DFT results

crystal & case & functional & remark & result \\
\hline
amorphous HfO2 with 6.7 OH per nm² & reaction O-H* + Hf(NEtMe)4 → O-Hf(NEtMe)3* + HNEtMe (Hf(NEtMe)4 = tetrakis(ethylmethylamido)hafnium) at a full inhibitor layer of ethanol (bound by EtOH + OH* → C2H5O* + H2O; 5.9 per nm²), less one molecule per cell,, 1.19 nm² cell & optB88-vdW//r2SCAN+rVV10 & not checked against measurements; crowded by its periodic images; one patch of a glass that a learned potential made & ΔE‡ (from the adsorbed state) 2.43 eV \\
amorphous SiO$_{2}$ with 4.1 OH/nm² & bis(1-dimethylamino-2-propoxo)copper adsorbed, 1.45 nm² supercell & HSE06-D3(BJ)//r2SCAN+rVV10 & not checked against measurements; one patch of a glass that a learned potential made; the slab has a lower form & adsorption energy for molecular (undissociated) adsorption, negative if favourable -2.11 eV \\
clean Ru(0001) surface & reaction [C8H19O3P]* + Ru(tmm)(CO)3 → [C8H19O3P]Ru(tmm)(CO)2* + CO (Ru(tmm)(CO)3 = tricarbonyl(trimethylenemethane)ruthenium) at a full inhibitor layer of octylphosphonic acid (bound by OctPO3H2 → PC8H18O3* + ½ H2; 5.7 per nm²), 10 Pa gas pressure, 1.57 nm² cell & transition-state theory on optB88-vdW//r2SCAN+rVV10 & not checked against measurements; a structure isn't fully relaxed; an inhibitor lifts off the surface, over an unknown barrier; from a constrained structure, not a true saddle; the final products' energy is unknown; with estimated vibrations & log₁₀ of the net reaction rate per surface site (s⁻¹) at 150 °C, side reactions ignored -43.3; log₁₀ of the net reaction rate per surface site (s⁻¹) at 250 °C, side reactions ignored -35.3; log₁₀ of the net reaction rate per surface site (s⁻¹) at 350 °C, side reactions ignored -29.8 \\
hexagonal La$_{2}$O$_{3}$(0001) surface with a hydroxyl density of 10.0 OH/nm² & tetrakis(dimethylamido)hafnium adsorbed on a full inhibitor layer of butanethiol (bound by BuSH + OH* → C4H9S* + H2O; 5.8 per nm²), 1.20 nm² supercell & r2SCAN+rVV10 & not checked against measurements; the slab has a lower form; the surface has many forms, and lower ones may exist & adsorption energy for molecular (undissociated) adsorption, negative if favourable -0.63 eV \\
W(110), with half a layer of O in threefold hollows (2×1) & reaction [C6H6N]* + MoO2Cl2 → Cl* + [C6H6N]MoO2Cl at a full inhibitor layer of aniline (bound by aniline → C6H6N* + ½ H2; 3.5 per nm²), 1.70 nm² cell, gas at 10 Pa & transition-state theory on r2SCAN+rVV10 & not checked against measurements; an unconfirmed saddle; with estimated vibrations & activation energy for reaction out of the adsorbed state from the Arrhenius equation at 400 °C 1.45 eV; base-10 logarithm of the Arrhenius A factor for reaction from the adsorbed precursor state in s⁻¹ at 400 °C 11.8; log10[k(400 °C)/s⁻¹] for the adsorbed precursor state reacting 0.9; log k$_{b}$ (base 10, backward reaction, s⁻¹) at 400 °C 5.4; log10 γ (γ = reaction probability per collision) at 400 °C -13.5 \\
a-Si$_{3}$N$_{4}$ with 4.3 NH$_{2}$/nm² and 4.3 NH/nm² & reaction [C8H17O3P]H* + Ru(EtCp)2 → [C8H17O3P]Ru(EtCp)* + EtCpH (Ru(EtCp)2 = bis(ethylcyclopentadienyl)ruthenium) at a full inhibitor layer of octylphosphonic acid (bound by OctPO3H2 + NH2* → PC8H18O3* + NH3; 4.3 per nm²), 10 Pa gas pressure, 1.16 nm² cell & transition-state theory on rev-vdW-DF2//r2SCAN+rVV10 & not checked against measurements; from a constrained structure, not a true saddle; its edge-sharing tetrahedra may be unusually reactive; one patch of a glass that a learned potential made; the slab has a lower form; with estimated vibrations & activation energy for reaction out of the adsorbed state from the Arrhenius equation at 250 °C 7.82 eV; log10[k(250 °C)/s⁻¹] for the adsorbed precursor state reacting -62.4; log10 γ (γ = reaction probability per collision) at 250 °C -76.6 \\
bare TiN(100) & tricarbonyl(cycloheptatriene)molybdenum adsorbed on a full inhibitor layer of acetylacetone (enol) (bound by Hacac → C5H7O2* + ½ H2; 3.4 per nm²), less one molecule per cell,, 1.78 nm² cell & r2SCAN+rVV10 & - & closest O···Ti contact, O of the molecule to Ti of the surface 2.20 Å; h(Mo) of the precursor above the uppermost heavy atom of the unperturbed layer 0.3 Å; net molecular charge in the adsorbed state (Bader partitioning) -0.60 e \\
wurtzite CoO(0001) with 5.7 bridging OH per nm² (a model of native cobalt oxide) & reaction Ru(EtCp)2 → C14H17Ru* + H* (by C-H scission, and then H2O leaves to the gas; Ru(EtCp)2 = bis(ethylcyclopentadienyl)ruthenium) at a full inhibitor layer of (dimethylamino)trimethylsilane (bound by SiMe3(NMe2) + H* → SiC3H9* + C2H7N; 2.8 per nm²), less one molecule per cell,, 1.40 nm² supercell & rev-vdW-DF2//r2SCAN+rVV10 & not checked against measurements; this method nearly closes the oxide's gap & E$_{TS}$ − E(separated reactants) 0.05 eV; ΔE‡ (from the adsorbed state) 0.88 eV; inhibitor-induced shift in transition-state energy (inhibited minus uninhibited surface, each at its best site) -0.16 eV; ΔE, separated reactants → adsorbed products -0.12 eV; reaction energy to the fully separated products, referenced to the separated reactants 0.36 eV \\
hydroxylated ZrO$_{2}$($\bar{1}$11) in the monoclinic phase, with 4.5 bridging OH/nm² & MoO2Cl2 adsorbed on a full inhibitor layer of butanethiol (bound by BuSH + OH* → C4H9S* + H2O; 3.0 per nm²), 1.33 nm² supercell & transition-state theory on ωB97M-V//r2SCAN+rVV10 & not checked against measurements; with estimated vibrations & Arrhenius E$_{des}$ for intact molecular desorption at 400 °C 2.11 eV; log10 of the first-order rate constant for molecular desorption in s⁻¹ at 250 °C -1.7; log10 of the first-order rate constant for molecular desorption in s⁻¹ at 400 °C 2.9; log10 of the first-order rate constant for molecular desorption in s⁻¹ at 550 °C 5.7 \\
distorted bare cubic TaN(100) surface & reaction MoO2Cl2 → MoO2Cl* + Cl* at a full inhibitor layer of (dimethylamino)trimethylsilane (bound by SiMe3(NMe2) → SiC5H14N* + ½ H2; 1.9 per nm²), 10 Pa gas pressure, 1.54 nm² cell & transition-state theory on r2SCAN+rVV10 & not checked against measurements; an unconfirmed saddle; its electronic state is in doubt; the ideal slab's distortion is peculiar to this cell; with estimated vibrations & log k$_{b}$ (base 10, backward reaction, s⁻¹) at 400 °C 10.1; log10(r$_{fwd}$ / s⁻¹) per site at 400 °C, reverse reaction neglected 4.2 \\
model native oxide of Mo: a-MoO$_{3}$, 4.1 OH nm⁻² & reaction RuCp2 → C10H9Ru* + H* (by C-H scission, and then H2O leaves to the gas, taking the surface's OH with it; RuCp2 = bis(cyclopentadienyl)ruthenium), 1.46 nm² supercell & optB88-vdW//r2SCAN+rVV10 & r2SCAN+rVV10 missed its lab check on barriers; a lower path may exist; a spin crossing wasn't calculated; a structure isn't fully relaxed; an electron probably moves on adsorption; from a constrained structure, not a true saddle; its electronic state is in doubt; one patch of a glass that a learned potential made; the adsorbed molecule is an ion; the path was followed in a higher electronic state & ΔE‡ (from the adsorbed state) 1.43 eV \\
clean Cu(111) surface & reaction CoCp(CO)2 → C7H4CoO2* + H* (by C-H scission; CoCp(CO)2 = dicarbonyl(cyclopentadienyl)cobalt), 0.88 nm² supercell & rev-vdW-DF2//r2SCAN+rVV10 & not checked against measurements & ΔE, separated reactants → adsorbed products -0.55 eV \\
clean Co(0001) surface & reaction Ru(tmm)(CO)3 → C7H5O3Ru* + H* (by C-H scission; Ru(tmm)(CO)3 = tricarbonyl(trimethylenemethane)ruthenium) at a full inhibitor layer of butanal (bound by butanal → C4H7O* + ½ H2; 6.1 per nm²), less one molecule per cell,, 10 Pa gas pressure, 1.47 nm² cell & transition-state theory on rev-vdW-DF2//r2SCAN+rVV10 & not checked against measurements; an unconfirmed saddle; assumes that the H is carried off; the inhibitors move aside, over an unknown barrier; the reference layer relaxed to a lower form; the top may be a constrained point on the way into the layer; with estimated vibrations & log₁₀ of the net reaction rate per surface site (s⁻¹) at 150 °C, side reactions ignored -20.5; log₁₀ of the net reaction rate per surface site (s⁻¹) at 250 °C, side reactions ignored -16.8; log₁₀ of the net reaction rate per surface site (s⁻¹) at 350 °C, side reactions ignored -14.3 \\
clean Mo(110) surface & reaction [C5H13O2Si]* + Mo(CO)6 → [C5H13O2Si]Mo(CO)5* + CO at a full inhibitor layer of trimethoxy(propyl)silane (bound by Si(nPr)(OMe)3 → SiC5H13O2* + CH2O* + ½ H2; 2.0 per nm²), 10 Pa gas pressure, 1.54 nm² cell & transition-state theory on rev-vdW-DF2//r2SCAN+rVV10 & not checked against measurements; from a constrained structure, not a true saddle; the top may be a constrained point on the way into the layer; with estimated vibrations & log10[k(250 °C)/s⁻¹] for the adsorbed precursor state reacting 1.3; log10 γ (γ = reaction probability per collision) at 250 °C -11.9 \\
(2×1)-reconstructed Si(100) with each dimer capped by one NH$_{2}$ and one H (NH$_{2}$ groups all on the same side of the row) & reaction N-H* + MoOCl4 → N-MoOCl3* + HCl, 1.18 nm² supercell & optB88-vdW//r2SCAN+rVV10 & r2SCAN+rVV10 missed its lab check on barriers; the path was followed in a higher electronic state & E$_{TS}$ − E(separated reactants) -0.83 eV \\
amorphous Al2O3 with 7.2 OH per nm² & reaction O-[C3H9Si]* + WOCl4 → O-WOCl3* + [C3H9Si]Cl at a full inhibitor layer of (dimethylamino)trimethylsilane (bound by SiMe3(NMe2) + H* → SiC3H9* + C2H7N; 2.7 per nm²), less one molecule per cell,, 1.11 nm² cell & r2SCAN+rVV10 & one patch of a glass that a learned potential made; the slab has a lower form & reacting Si···Cl separation at the transition state 2.58 Å; reacting W···O separation at the transition state 1.96 Å; reacting Si···O separation at the transition state 2.01 Å; reacting W···Cl separation at the transition state 2.52 Å \\